DFT results

When Mo substituting for Sn in Au5Sn in R32 (1 in 4) is calculated with DFT (PBEsol), the density of states within about 0.4 eV of the Fermi energy is 0.428 states/eV per atom.
We ran hybrid DFT (HSE06) on neutral Hᵢ in Ca₅Ge₃H in I4/mcm (36-atom cell) and found that its density of states within about 0.4 eV of the Fermi energy is 0.379 states/eV per atom.
We ran DFT (r2SCAN) on neutral Nᵢ in Ru₅CuAl₆ in Immm (24-atom cell) and found that its density of states within about 0.4 eV of the Fermi energy is 0.338 states/eV per atom.
When a neutral Mn-on-Li antisite in LiCu3MnSe4 in P-43m (36-atom cell) is calculated with DFT (PBEsol), the density of states within about 0.4 eV of the Fermi energy is 0.400 states/eV per atom, the near-E_F spin polarization is 80.99 %, the M_tot per cell is 18 μ_B and the largest local magnetic moment (spin contribution) is 3.861 μ_B.
We ran r²SCAN+SOC on Sc₄CuC₂Sb in P6̄m2 and found that its density of states within about 0.4 eV of the Fermi energy is 0.472 states/eV per atom.
We ran DFT (r2SCAN) on CaPtIn₅ in P4/mmm and found that its density of states within about 0.4 eV of the Fermi energy is 0.320 states/eV per atom.
We ran GAM on Ta₅Si₃ in Fmmm and found that its density of states within about 0.4 eV of the Fermi energy is 0.378 states/eV per atom.
When Nb_Ru in CsCl-type TiRu (12.5% Nb) is calculated with DFT (PBEsol), the density of states within about 0.4 eV of the Fermi energy is 0.591 states/eV per atom.
When Cd_Sb (site 3 of 3) in delta-Sb₂Te (1 in 24) is calculated with DFT-LDA, the density of states within about 0.4 eV of the Fermi energy is 0.271 states/eV per atom.
When Zr₃Ir₂PdAl₃ in P6̄2m is calculated with DFT (PBEsol), the density of states within about 0.4 eV of the Fermi energy is 0.436 states/eV per atom.
We ran DFT (r2SCAN) on Fe₂Co in P6̄m2 and found that its density of states within about 0.4 eV of the Fermi energy is 1.570 states/eV per atom.
We ran hybrid DFT (HSE06) on Ge₄C in R3̄m and found that its density of states within about 0.4 eV of the Fermi energy is 0.060 states/eV per atom.
When As substituting for Si (site 3 of 5) in Sn8Ge3Si5 in Pm (1 in 10) is calculated with r²SCAN+rVV10, the density of states within about 0.4 eV of the Fermi energy is 0.139 states/eV per atom.
We ran r²SCAN+SOC on neutral V_Al in Ta₂PdAl₃ in P6₃/mmc (36-atom cell) and found that its density of states within about 0.4 eV of the Fermi energy is 0.490 states/eV per atom.
We ran r²SCAN+rVV10 on Ga_Sn (next to 6 S) in ZrSnS₂Te₂ in P3m1 (1 in 8) and found that its density of states within about 0.4 eV of the Fermi energy is 0.277 states/eV per atom.
When Mg5Rh6Sn in Cmmm is calculated with r²SCAN+D3(BJ), the density of states within about 0.4 eV of the Fermi energy is 0.420 states/eV per atom.
We ran hybrid DFT (HSE06) on SrCa3Mg in Pm-3m and found that its density of states within about 0.4 eV of the Fermi energy is 0.843 states/eV per atom.
When neutral V_Hf in HfZrRuRh in F4̄3m (32-atom cell) is calculated with hybrid DFT (HSE06), the density of states within about 0.4 eV of the Fermi energy is 0.538 states/eV per atom.
We ran DFT (r2SCAN) on NbCo2Sn in Pmma (remark: doubtful) and found that its density of states within about 0.4 eV of the Fermi energy is 0.522 states/eV per atom, its near-E_F spin polarization is 50.12 % and its largest local magnetic moment (spin contribution) is 1.432 μ_B.
When Ag substituting for Pd in PdNiGa in P4/nmm (1 in 8) is calculated with HSE12, the density of states within about 0.4 eV of the Fermi energy is 0.301 states/eV per atom.
We ran DFT (r2SCAN) on Ti₄MnSe₈ in I4̄m2 and found that its density of states within about 0.4 eV of the Fermi energy is 0.501 states/eV per atom, its near-E_F spin polarization is 76.41 % and its largest local magnetic moment (spin contribution) is 4.299 μ_B.
We ran HISS on Al_In (site 1 of 3) in In₃GaP₂Sb₂ in Pm (1 in 12) and found that its density of states within about 0.4 eV of the Fermi energy is 0.036 states/eV per atom.
We ran DFT (PBEsol) on Si substituting for Al in RuCu3Al8 in Pm-3m (1 in 32) and found that its density of states within about 0.4 eV of the Fermi energy is 0.389 states/eV per atom.
We ran DFT (PBEsol) on a neutral Pd vacancy (12-fold site) in ScPd5Sb in P4/mmm (28-atom cell) and found that its density of states within about 0.4 eV of the Fermi energy is 0.268 states/eV per atom.